First-principles data

Ag2OsCl4F2 (C2/m) by HSE06 -> calculated bandgap 2.48 eV
La2MgSnC (lanthanum magnesium tin carbide) (P4/mmm, No. 123) by HSE06 -> calculated E_gap with SO coupling 0.00 eV